First-principles data

a-HfSiO4 covered by crystalline MoTaN2, with 2 interfacial O atoms per nm²; r²SCAN with HSE06 band edges (remark: a learned potential made the glass; doubtful); φBp 4.392 eV
PdSn/Si(001) interface; r²SCAN; interfacial energy γ 0.72 J/m^2
amorphous Si0.8Zr0.2O1.45N0.36 on GaN; r²SCAN with hybrid band edges (remark: a learned potential made the glass; this method failed a lab check: barrier for electrons); barrier height for electrons going from GaN to Si0.8Zr0.2O1.45N0.36 3.057 eV
I41/amd TiO2(101)/Pnna SnWO4(010) interface; r²SCAN+rVV10; ideal work of separation (W_sep) 0.35 J/m^2; shortest film–substrate distance 2.48 angstrom; interfacial dipole shift -0.07 eV
NiGa/Si(111) interface; r²SCAN; interfacial energy γ 0.43 J/m^2
NiSi(100)/Si(111) contact with Al dopant atoms on interfacial Si sites, at a coverage of 1.3 × 10¹⁴ atoms cm⁻²; r²SCAN (remark: the contact is strongly strained; an idealized interface; this method failed its lab check); energy relative to the main interface site (Si site, third atomic layer of NiSi) 0.08 eV; substitutional impurity energy on the silicon site in the bulk region of NiSi, referenced to the principal interface site 0.41 eV
MgTe0.9375Se0.0625/Cd0.6875Hg0.3125Te grown on CdTe(110); HSE06 + spin-orbit coupling; barrier height for electrons going from MgTe0.9375Se0.0625 to Cd0.6875Hg0.3125Te -1.228 eV; barrier height for holes going from MgTe0.9375Se0.0625 to Cd0.6875Hg0.3125Te -0.827 eV; calculated Eg(MgSe0.0625Te0.9375) 2.751 eV; calculated Eg(Hg0.3125Cd0.6875Te) 0.696 eV
R-3m PdCoO2(01-12) on a Fddd SrN6(011) substrate; r²SCAN+rVV10 with HSE06 band edges (remark: this method failed a lab check: a barrier's change between two metals on one substrate); φBn 2.66 eV; φBp 2.25 eV
P63/mmc Nb4AlC3(0001)/P63cm GdInO3(11-20) interface; r²SCAN+rVV10; shortest film–substrate distance 2.08 angstrom; interfacial dipole shift 1.10 eV
vertical PtSeTe/PtSe2 heterostructure of monolayers; HSE06 with r²SCAN's spin-orbit shift; calculated Eg(PtSe2) 1.741 eV; calculated Eg(PtSeTe) 1.131 eV
a-ZrO2 covered by Lu3Hf; r²SCAN (remark: a learned potential made the glass; this method failed a lab check: effective work function on HfO₂); EWF 3.581 eV
ZnSe0.875Te0.125/Hg0.25Mg0.75S on ZnSe(110); HSE06 + spin-orbit coupling; barrier height for electrons going from ZnSe0.875Te0.125 to Hg0.25Mg0.75S -0.376 eV; barrier height for holes going from ZnSe0.875Te0.125 to Hg0.25Mg0.75S 1.186 eV; calculated Eg(ZnSe0.875Te0.125) 2.083 eV; calculated Eg(Hg0.25Mg0.75S) 2.893 eV
NiGe(010)/Ge(001) contact with Bi dopant atoms on interfacial Ge sites, at a coverage of 1.55 × 10¹⁴ atoms cm⁻²; HSE (remark: an idealized interface; the same calculation in r2SCAN failed its lab check); energy on the substitutional site in the interior of Ge relative to the main interface site 1.09 eV; E_rel (substitutional, Ge atomic layer 3, main interface site = 0) 0.35 eV; total energy with the impurity replacing Ge in the first atomic layer of Ge minus that with it at the main interface site 0.00 eV; substitutional impurity energy on the germanium site in the bulk region of NiGe, referenced to the principal interface site 0.92 eV
Pmmn RuB2(100) on a C2/m CuNbO3(021) substrate; r²SCAN+rVV10 with HSE06 band edges (remark: this method failed a lab check: a barrier's change between two metals on one substrate); φBn 0.61 eV; φBp 1.63 eV
vertical PtSeTe/WTeSe heterostructure of monolayers; r²SCAN+rVV10 with HSE06 band edges (remark: this method failed a lab check: barrier for holes); barrier height for holes going from WTeSe to PtSeTe -0.522 eV
Amm2 BaTiO3(010)/Pnma GeSe(001); r²SCAN+rVV10 with HSE06 band edges; barrier height for holes going from BaTiO3 to GeSe -2.62 eV; barrier height for electrons going from GeSe to BaTiO3 -0.44 eV
Zn/ZnS(001) interface; r²SCAN; interfacial energy γ 0.73 J/m^2
NbB/ZnO(0001) interface; r²SCAN; interfacial energy γ -0.27 J/m^2
Y3Ge5 on InAs(001); r²SCAN; interfacial energy γ -0.06 J/m^2
P63/mmc Zr2N2S(0001) on P63/mmc WS2(0001); r²SCAN+rVV10; ideal work of separation (W_sep) 0.36 J/m^2; shortest film–substrate distance 3.17 angstrom; interfacial dipole shift 0.02 eV
Pm-3m HfRu(111)/R-3m RbDyS2(10-14) interface; r²SCAN+rVV10 (remark: this method failed a lab check: work of separation); ideal work of separation (W_sep) 1.63 J/m^2
Im-3m Li(110) on an Ia-3 Lu2O3(110) substrate; r²SCAN+rVV10 with HSE06 band edges (remark: this method failed a lab check: a barrier's change between two metals on one substrate); φBn 0.86 eV; φBp 4.86 eV
rhombohedral perovskite-structured LaAlO3(10−10) with a CoAl(110) overlayer; r²SCAN+rVV10 (remark: this method failed a lab check: a work of adhesion's change between two substrates); separation work 1.02 J/m^2; min(W_sep, 2γ_metal) 1.02 J/m^2; equilibrium wetting angle θeq 128 degrees
monolayer h-BN on Sb(01-12); r²SCAN+rVV10 with HSE06 band edges; φBn 2.988 eV; φBp 2.633 eV
Se_(Ge,Si) at the CoSi2(001)/Si0.5Ge0.5(001) interface, at a coverage of 1.62 × 10¹⁴ atoms cm⁻²; r²SCAN (remark: a lone dopant may differ; an idealized interface; this method failed its lab check); n-type Schottky barrier height 0.48 eV; p-type SBH 0.12 eV
I-42d AgGaS2(101) on I-42d CuGaSe2(101); r²SCAN+rVV10 with dielectric-dependent hybrid r²SCAN band edges (remark: not checked against measurements); barrier height for holes going from AgGaS2 to CuGaSe2 -1.09 eV; barrier height for electrons going from CuGaSe2 to AgGaS2 0.24 eV
O in place of C at the interface of Mo(110) on 4H-SiC(0001), 1.22×10¹⁴ per cm²; r²SCAN (remark: an idealized interface; this method failed its lab check on Si and Ge); energy difference between the impurity substituting for C in the 4H-SiC bulk region and the impurity at the main interface site (bulk minus interface) 3.65 eV; substitutional impurity energy on the C site in the sixth atomic layer of 4H-SiC, relative to the main interface site 3.07 eV; ΔE(X_C, 4th atomic layer of 4H-SiC) vs. main interface site 1.93 eV; E(X_C, second atomic layer, 4H-SiC) − E(main interface site) 0.00 eV
a-HfO2 covered by crystalline AlRu, with 7 interfacial O atoms per nm²; r²SCAN with HSE06 band edges (remark: a learned potential made the glass; doubtful); φBp 3.629 eV
Ga3V on amorphous HfSiO4; r²SCAN (remark: a learned potential made the glass); Φm of the separated electrode 4.280 eV; work of adhesion Wad for rigid separation 0.412 J/m^2
P-4m2 AlInAs2(112) [zincblende (110)]/F-43m InAs(110), coincidence cell 2; HSE (remark: not checked against measurements); barrier height for holes going from AlInAs2 to InAs -0.24 eV; barrier height for electrons going from InAs to AlInAs2 0.89 eV
Im-3 IrAs3(100)/Fd-3m Si(100); r²SCAN+rVV10 with HSE06 band edges; barrier height for holes going from IrAs3 to Si 0.88 eV; barrier height for electrons going from Si to IrAs3 0.49 eV
Fm-3m Ir2P(100)/P4/mmm FePt(001) interface; r²SCAN+rVV10; ideal work of separation (W_sep) 6.52 J/m^2; shortest film–substrate distance 2.58 angstrom; contact potential difference V_CPD 0.71 eV